Computed values

Mg3ZnSe4 in #215, Sb_Se, 1/16 substitution by r2SCAN → cell parameter a 5.915 angstrom, mean dopant-site bond length (CN = 4) 2.734 angstrom, volume change per atom 1.886 %